Calculations on NaCl-type SnAs with DFT (r2SCAN) yield a phonon-limited electrical resistivity at room temperature in the lowest-resistivity direction of 9.39 micro-ohm cm, a ratio of the largest to the smallest principal resistivity of 1.00, a phonon-limited resistivity at 77 K from the Ziman formula (r2SCAN) of 1.69 micro-ohm cm, a temperature coefficient of resistivity (TCR) due to electron-phonon scattering at room temperature, calculated with r2SCAN of 0.35 % per K, a r2SCAN Drude scattering time τ at room temperature of 6.7 fs and a ħω_p (r²SCAN) of 8.80 eV.

With DFT-PBEsol, we obtain for ordered CaMg₀.₅Cd₀.₅ (Fm3̄m) a phonon-limited electrical resistivity at room temperature in the lowest-resistivity direction of 12.92 micro-ohm cm, a ratio of the largest to the smallest principal resistivity of 1.00 and a square-wire resistivity ρ (w = 8 nm, T = 300 K) of 23.0 micro-ohm cm.

With DFT-PBEsol, we obtain for MgBeSi (P4/nmm) a phonon-limited electrical resistivity at room temperature in the lowest-resistivity direction of 29.22 micro-ohm cm, a ratio of the largest to the smallest principal resistivity of 1.80, an electron-phonon resistivity at 77 K in the Ziman approximation of 4.25 micro-ohm cm, a temperature coefficient of the phonon-limited resistivity at room temperature of 0.39 % per K, a Drude relaxation time at room temperature of 8.0 fs and an unscreened plasma energy ħω_p calculated with the PBEsol functional of 4.24 eV.

With DFT-PBEsol, we obtain for epsilon-NiIn (P6/mmm) a phonon-limited electrical resistivity at room temperature in the lowest-resistivity direction of 3.46 micro-ohm cm, a ratio of the largest to the smallest principal resistivity of 6.87 and a square-wire resistivity ρ (w = 8 nm, T = 300 K) of 8.5 micro-ohm cm.

With DFT (r2SCAN), we obtain for PdAu (P6̄m2) a phonon-limited electrical resistivity at room temperature in the lowest-resistivity direction of 5.43 micro-ohm cm, a ratio of the largest to the smallest principal resistivity of 1.15, a phonon-limited resistivity at 77 K from the Ziman formula (r2SCAN) of 1.07 micro-ohm cm, a temperature coefficient of resistivity (TCR) due to electron-phonon scattering at room temperature, calculated with r2SCAN of 0.35 % per K, a r2SCAN Drude scattering time τ at room temperature of 25.4 fs and a ħω_p (r²SCAN) of 5.82 eV.

Calculations on KSr₂Cu₂ (P6̄m2) with DFT (r2SCAN) yield a phonon-limited electrical resistivity at room temperature in the lowest-resistivity direction of 8.08 micro-ohm cm, a ratio of the largest to the smallest principal resistivity of 1.23, a phonon-limited resistivity at 77 K from the Ziman formula (r2SCAN) of 1.72 micro-ohm cm, a temperature coefficient of resistivity (TCR) due to electron-phonon scattering at room temperature, calculated with r2SCAN of 0.35 % per K, a r2SCAN Drude scattering time τ at room temperature of 35.2 fs and a ħω_p (r²SCAN) of 4.01 eV.

With DFT-PBEsol, we obtain for ZrGaAl₂ (I4/mmm) a phonon-limited electrical resistivity at room temperature in the lowest-resistivity direction of 11.32 micro-ohm cm, a ratio of the largest to the smallest principal resistivity of 1.11, an electron-phonon resistivity at 77 K in the Ziman approximation of 1.42 micro-ohm cm, a temperature coefficient of the phonon-limited resistivity at room temperature of 0.38 % per K, a Drude relaxation time at room temperature of 18.5 fs and an unscreened plasma energy ħω_p calculated with the PBEsol functional of 4.75 eV.

With DFT-PBEsol, we obtain for B2 YZn (Pm3̄m) a phonon-limited electrical resistivity at room temperature in the lowest-resistivity direction of 60.03 micro-ohm cm, a ratio of the largest to the smallest principal resistivity of 1.00, an electron-phonon resistivity at 77 K in the Ziman approximation of 11.12 micro-ohm cm, a temperature coefficient of the phonon-limited resistivity at room temperature of 0.35 % per K, a Drude relaxation time at room temperature of 4.8 fs and an unscreened plasma energy ħω_p calculated with the PBEsol functional of 4.14 eV.

With DFT-PBEsol, we obtain for Sc3InO (Pm-3m) a phonon-limited electrical resistivity at room temperature in the lowest-resistivity direction of 26.28 micro-ohm cm, a ratio of the largest to the smallest principal resistivity of 1.00, an electron-phonon resistivity at 77 K in the Ziman approximation of 2.44 micro-ohm cm, a temperature coefficient of the phonon-limited resistivity at room temperature of 0.402 % per K, a Drude relaxation time at room temperature of 15.3 fs and an unscreened plasma energy ħω_p calculated with the PBEsol functional of 3.49 eV.

Calculations on Ni₂HfSb (P6₃/mmc) with DFT (r2SCAN) yield a phonon-limited electrical resistivity at room temperature in the lowest-resistivity direction of 37.09 micro-ohm cm.

Calculations on CaPtGe (I4₁md) with DFT-PBEsol yield a phonon-limited electrical resistivity at room temperature in the lowest-resistivity direction of 80.44 micro-ohm cm, a ratio of the largest to the smallest principal resistivity of 1.15, an electron-phonon resistivity at 77 K in the Ziman approximation of 17.26 micro-ohm cm, a temperature coefficient of the phonon-limited resistivity at room temperature of 0.35 % per K, a Drude relaxation time at room temperature of 6.1 fs and an unscreened plasma energy ħω_p calculated with the PBEsol functional of 3.08 eV.

With DFT-PBEsol, we obtain for ordered Hf₀.₅Zr₀.₅ (Pmma) a phonon-limited electrical resistivity at room temperature in the lowest-resistivity direction of 34.09 micro-ohm cm, a ratio of the largest to the smallest principal resistivity of 1.20, an electron-phonon resistivity at 77 K in the Ziman approximation of 7.31 micro-ohm cm, a temperature coefficient of the phonon-limited resistivity at room temperature of 0.35 % per K, a Drude relaxation time at room temperature of 7.8 fs and an unscreened plasma energy ħω_p calculated with the PBEsol functional of 4.06 eV.

Calculations on CeRh (Cmcm) with DFT (r2SCAN) yield a phonon-limited electrical resistivity at room temperature in the lowest-resistivity direction of 22.73 micro-ohm cm.

With DFT-PBEsol, we obtain for Nb3Bi2 (I4/mmm) a phonon-limited electrical resistivity at room temperature in the lowest-resistivity direction of 24.78 micro-ohm cm, a ratio of the largest to the smallest principal resistivity of 8.33, an electron-phonon resistivity at 77 K in the Ziman approximation of 6.61 micro-ohm cm, a temperature coefficient of the phonon-limited resistivity at room temperature of 0.352 % per K, a Drude relaxation time at room temperature of 7.8 fs and an unscreened plasma energy ħω_p calculated with the PBEsol functional of 4.23 eV.

Calculations on PdBe4Zn (F-43m) with DFT-PBEsol yield a phonon-limited electrical resistivity at room temperature in the lowest-resistivity direction of 11.82 micro-ohm cm, a ratio of the largest to the smallest principal resistivity of 1.00, an electron-phonon resistivity at 77 K in the Ziman approximation of 1.05 micro-ohm cm, a temperature coefficient of the phonon-limited resistivity at room temperature of 0.459 % per K, a Drude relaxation time at room temperature of 22.0 fs and an unscreened plasma energy ħω_p calculated with the PBEsol functional of 4.34 eV.

With DFT-PBEsol, we obtain for Pd5AlP (P4/mmm) a phonon-limited electrical resistivity at room temperature in the lowest-resistivity direction of 9.74 micro-ohm cm, a ratio of the largest to the smallest principal resistivity of 1.70, an electron-phonon resistivity at 77 K in the Ziman approximation of 2.37 micro-ohm cm, a temperature coefficient of the phonon-limited resistivity at room temperature of 0.36 % per K, a Drude relaxation time at room temperature of 34.4 fs and an unscreened plasma energy ħω_p calculated with the PBEsol functional of 3.25 eV.

Calculations on RbRhP (P4/nmm) with DFT (r2SCAN) yield a phonon-limited electrical resistivity at room temperature in the lowest-resistivity direction of 16.33 micro-ohm cm.

With DFT-PBEsol, we obtain for Zr₆TcSb₂ (P6̄2m) a phonon-limited electrical resistivity at room temperature in the lowest-resistivity direction of 69.70 micro-ohm cm, a ratio of the largest to the smallest principal resistivity of 5.26, an electron-phonon resistivity at 77 K in the Ziman approximation of 28.16 micro-ohm cm, a temperature coefficient of the phonon-limited resistivity at room temperature of 0.351 % per K, a Drude relaxation time at room temperature of 4.5 fs and an unscreened plasma energy ħω_p calculated with the PBEsol functional of 2.68 eV.

Calculations on YCuSn (P63mc) with DFT-PBEsol yield a phonon-limited electrical resistivity at room temperature in the lowest-resistivity direction of 16.97 micro-ohm cm, a ratio of the largest to the smallest principal resistivity of 2.97, an electron-phonon resistivity at 77 K in the Ziman approximation of 3.63 micro-ohm cm, a temperature coefficient of the phonon-limited resistivity at room temperature of 0.36 % per K, a Drude relaxation time at room temperature of 48.7 fs and an unscreened plasma energy ħω_p calculated with the PBEsol functional of 2.15 eV.

With DFT-PBEsol, we obtain for CuBeSe2 (P-4m2) a phonon-limited electrical resistivity at room temperature in the lowest-resistivity direction of 27.18 micro-ohm cm, a ratio of the largest to the smallest principal resistivity of 2.35, an electron-phonon resistivity at 77 K in the Ziman approximation of 6.14 micro-ohm cm, a temperature coefficient of the phonon-limited resistivity at room temperature of 0.37 % per K, a Drude relaxation time at room temperature of 13.4 fs and an unscreened plasma energy ħω_p calculated with the PBEsol functional of 3.30 eV.

With DFT-PBEsol, we obtain for Li₂IrPt (P6̄m2) a phonon-limited electrical resistivity at room temperature in the lowest-resistivity direction of 5.01 micro-ohm cm, a ratio of the largest to the smallest principal resistivity of 61.58 and a square-wire resistivity ρ (w = 8 nm, T = 300 K) of 9.1 micro-ohm cm.

Calculations on LuNiCdIn4 (P4/mmm) with DFT (r2SCAN) yield a phonon-limited electrical resistivity at room temperature in the lowest-resistivity direction of 9.91 micro-ohm cm, a ratio of the largest to the smallest principal resistivity of 1.90, a phonon-limited resistivity at 77 K from the Ziman formula (r2SCAN) of 2.32 micro-ohm cm, a temperature coefficient of resistivity (TCR) due to electron-phonon scattering at room temperature, calculated with r2SCAN of 0.35 % per K, a r2SCAN Drude scattering time τ at room temperature of 15.5 fs and a ħω_p (r²SCAN) of 5.17 eV.

Calculations on ordered Ba₀.₅Sr₁.₅Pt (R3m) with DFT-PBEsol yield a phonon-limited electrical resistivity at room temperature in the lowest-resistivity direction of 29.74 micro-ohm cm, a ratio of the largest to the smallest principal resistivity of 1.01, an electron-phonon resistivity at 77 K in the Ziman approximation of 6.91 micro-ohm cm, a temperature coefficient of the phonon-limited resistivity at room temperature of 0.34 % per K, a Drude relaxation time at room temperature of 30.2 fs and an unscreened plasma energy ħω_p calculated with the PBEsol functional of 2.33 eV.

With DFT-PBEsol, we obtain for Hf₂C (R3̄m) a phonon-limited electrical resistivity at room temperature in the lowest-resistivity direction of 20.73 micro-ohm cm, a ratio of the largest to the smallest principal resistivity of 1.55, an electron-phonon resistivity at 77 K in the Ziman approximation of 3.46 micro-ohm cm, a temperature coefficient of the phonon-limited resistivity at room temperature of 0.39 % per K, a Drude relaxation time at room temperature of 12.2 fs and an unscreened plasma energy ħω_p calculated with the PBEsol functional of 4.13 eV.

With DFT-PBEsol, we obtain for LiTi₃P₄ (R3̄m) a phonon-limited electrical resistivity at room temperature in the lowest-resistivity direction of 56.79 micro-ohm cm, a ratio of the largest to the smallest principal resistivity of 4.82, an electron-phonon resistivity at 77 K in the Ziman approximation of 8.09 micro-ohm cm, a temperature coefficient of the phonon-limited resistivity at room temperature of 0.40 % per K, a Drude relaxation time at room temperature of 8.9 fs and an unscreened plasma energy ħω_p calculated with the PBEsol functional of 2.66 eV.

Calculations on Y₂PPo (R3̄m) with DFT-PBEsol yield a phonon-limited electrical resistivity at room temperature in the lowest-resistivity direction of 20.31 micro-ohm cm, a ratio of the largest to the smallest principal resistivity of 4.14, an electron-phonon resistivity at 77 K in the Ziman approximation of 4.28 micro-ohm cm, a temperature coefficient of the phonon-limited resistivity at room temperature of 0.365 % per K, a Drude relaxation time at room temperature of 13.6 fs and an unscreened plasma energy ħω_p calculated with the PBEsol functional of 3.64 eV.

Calculations on CaNi2Si2 (I4/mmm) with DFT (r2SCAN) yield a phonon-limited electrical resistivity at room temperature in the lowest-resistivity direction of 12.32 micro-ohm cm, a ratio of the largest to the smallest principal resistivity of 1.10, a phonon-limited resistivity at 77 K from the Ziman formula (r2SCAN) of 1.73 micro-ohm cm, a temperature coefficient of resistivity (TCR) due to electron-phonon scattering at room temperature, calculated with r2SCAN of 0.382 % per K, a r2SCAN Drude scattering time τ at room temperature of 12.3 fs and a ħω_p (r²SCAN) of 5.51 eV.

With DFT (r2SCAN), we obtain for Zr2GeSb3 (P-4m2) a phonon-limited electrical resistivity at room temperature in the lowest-resistivity direction of 26.23 micro-ohm cm, a ratio of the largest to the smallest principal resistivity of 6.97, a phonon-limited resistivity at 77 K from the Ziman formula (r2SCAN) of 6.40 micro-ohm cm, a temperature coefficient of resistivity (TCR) due to electron-phonon scattering at room temperature, calculated with r2SCAN of 0.35 % per K, a r2SCAN Drude scattering time τ at room temperature of 11.4 fs and a ħω_p (r²SCAN) of 3.42 eV.

Calculations on C15 YFe2 (Fd-3m) with DFT-PBEsol yield a phonon-limited electrical resistivity at room temperature in the lowest-resistivity direction of 26.31 micro-ohm cm, an average phonon-limited current spin polarization of 0.0 %, a magnitude of the average transport spin polarization (electron–phonon scattering only) of 0.0 % and a maximum current spin polarization in any direction (electron–phonon scattering only) of 0.0 %.

Calculations on Ti₅N₄S (R3̄m) with DFT-PBEsol yield a phonon-limited electrical resistivity at room temperature in the lowest-resistivity direction of 48.80 micro-ohm cm, a ratio of the largest to the smallest principal resistivity of 2.40, an electron-phonon resistivity at 77 K in the Ziman approximation of 4.78 micro-ohm cm, a temperature coefficient of the phonon-limited resistivity at room temperature of 0.427 % per K, a Drude relaxation time at room temperature of 5.2 fs and an unscreened plasma energy ħω_p calculated with the PBEsol functional of 3.93 eV.

With DFT-PBEsol, we obtain for LaRhP (I4₁md) a phonon-limited electrical resistivity at room temperature in the lowest-resistivity direction of 75.05 micro-ohm cm, a ratio of the largest to the smallest principal resistivity of 1.34 and a square-wire resistivity ρ (w = 8 nm, T = 300 K) of 88.4 micro-ohm cm.

Calculations on LuYBi₂ (R3̄m) with DFT-PBEsol yield a phonon-limited electrical resistivity at room temperature in the lowest-resistivity direction of 19.70 micro-ohm cm, a ratio of the largest to the smallest principal resistivity of 1.01, an electron-phonon resistivity at 77 K in the Ziman approximation of 3.73 micro-ohm cm, a temperature coefficient of the phonon-limited resistivity at room temperature of 0.35 % per K, a Drude relaxation time at room temperature of 33.0 fs and an unscreened plasma energy ħω_p calculated with the PBEsol functional of 2.74 eV.